Computed values

Formula & Symmetry & Case & Functional & Remark & Surface energy σ [J/m²] \\
\hline
HfNiGe & Pnma & (013) surface, no spin & r2SCAN & - & 2.03 \\
Ge4Te3Se & No. 160 & (10-11) surface plane & r2SCAN+rVV10 & - & 0.35 \\
Sc3Bi2S & Immm & (010) surface & r2SCAN & - & 0.45 \\
Ga2Cu2SeS3 & No. 5 & (110) surface plane & r2SCAN+rVV10 & - & 0.69 \\
ZnNi8Si2 & No. 71 & (112) surface plane, ISPIN = 1 & r2SCAN & - & 2.21 \\
Rb2Pb2Te3 & C2/c & (010) surface & r2SCAN+rVV10 & - & 0.27 \\
BaSr7Al12O24Se2 & R3m & (10-10) surface & r2SCAN & - & 1.32 \\
HfTi2O6 & Pbcn & (210) surface & r2SCAN+rVV10 & - & 1.56 \\
Pb6Se5 & No. 12 & (11-2) surface plane & r2SCAN+rVV10 & - & 0.40 \\
zinc molybdenum oxide (ZnMoO4) & No. 12 & (010) surface plane & r2SCAN+U+rVV10 & - & 0.52 \\
Sc2SrO2 & No. 139 & (105) surface plane & r2SCAN+rVV10 & perhaps lowered by a distortion & 0.80 \\
In2GeS & No. 122 & (101) surface plane & r2SCAN+rVV10 & - & 0.75 \\